When N on Se's site next to interstitial H in zinc-blende ZnSe (space group F-43m) (charge 0, atom: Se with 4 Zn at 2.37 to 2.49 Å, 3.5 Å from the defect) is calculated with r2SCAN ΔSCF (remark: such values missed their lab check, which had only other elements), the Se 3d core-electron binding energy shift (ΔCEBE) relative to the pristine lattice is 0.22 eV, the initial-state contribution to the Se 3d core-level shift relative to the perfect crystal is 0.23 eV and the final-state contribution to the Se 3d core-level shift relative to the perfect crystal is -0.01 eV.

When the Se<sub>C</sub> defect in 4H-SiC (4H polytype, charge 0, on the C site with 4 Si at 1.88 to 1.90 Å, atom: Se with 4 Si at 2.24 to 2.47 Å, part of the defect) is calculated with HSE06 ΔSCF on r2SCAN geometries (remark: such values missed their lab check, which had only other elements), the Se 3d binding energy minus that of selenium substituting for carbon in charge state +2 is -1.34 eV.

We ran HSE06 ΔSCF on HSE06+D3(BJ) geometries on a Se atom (bonded to 3 W at 2.49 to 2.51 Å; 3.5 Å from the defect's centre; 1.4 Å into the monolayer WSe2 from the other interface) at a Se vacancy (charge -2; 1.6 Å into the monolayer WSe2 from the interface) in a stack of a-HfO<sub>2</sub> on monolayer WSe<sub>2</sub> (remark: atoms' shifts narrowly missed their lab check; one small model of the interface) and found that its Se 3d CLS referenced to the mean line inside the monolayer WSe<sub>2</sub> without the defect is -0.98 eV.